| crystal | space group | case | functional | remark | result |
|---|---|---|---|---|---|
| W2MoS4Se2 | - | 2D sheet | GFN1-xTB (tight binding) | - | electron band mass 0.51 m_0 |
| Sr2PtSO6 | I4/m | - | MACE-MPA-0 (machine-learned potential) | without LO-TO splitting | ω_max(Γ) 633 1/cm |
| B2NAs | Amm2 | - | PBE+D3(BJ) | - | volume per atom 12.7 Å³ per atom |
| Be4HfTi3Si4 | P2/m | - | GGA-PBEsol | - | lattice constant a 6.355 angstrom; lattice constant b 3.665 angstrom; cell parameter along the c axis 6.586 angstrom; density 5.093 g/cm^3; mean nearest-neighbor separation 2.295 angstrom; β (conventional cell) 90.00 degrees |
| Ba2TiSnO6 | P4/mmm | - | SCAN | doubtful: it includes the strain energy of another functional's geometry | formation energy from the elements -3.01 eV atom⁻¹ |
| WMoSSe3 | P3m1 | -3% equibiaxial strain in (0001) | vdW-DF-C09 | - | harmonic mean of the directional hole effective masses 1.300 m_0 |
| Cd4Zn4S3Te5 | P3m1 | - | MACE-MPA-0 (machine-learned potential) | - | incompressibility 41 GPa |
| WPCl | P-6m2 | at 2 GPa | LDA (VWN) | - | density of electronic states g(E) within roughly 0.2 eV on either side of the Fermi level 0.638 states/eV per atom |
| calcite-type ScBO3 | - | +3.6% biaxial strain parallel to (0001), zero out-of-plane strain | GGA-PBE | - | mean nearest-neighbor separation 1.565 angstrom; shortest B nearest-neighbour distance 1.404 angstrom; longest B–X distance (X = first-shell neighbor) 1.404 angstrom |
| ZrNbTi2Si4 | Pmm2 | - | r²SCAN | - | lattice constant a 3.655 angstrom; lattice constant b 7.471 angstrom; cell parameter along the c axis 4.678 angstrom; density 5.097 g/cm^3; mean nearest-neighbor separation 2.616 angstrom |
| HfZrO4 | P-4m2 | +2% strain applied along the [001] axis | GGA-PBE | - | electron band mass 0.94 m_0 |
| InGaAlP3 | P3m1 | - | GGA-PBEsol | - | harmonic mean of the directional hole effective masses 0.314 m_0; isotropic shear modulus μ (Hill approximation) 40.82 GPa; aggregate Young's modulus Y (VRH) 104.2 GPa; elastic stiffness c11 136.2 GPa; elastic stiffness c12 53.08 GPa |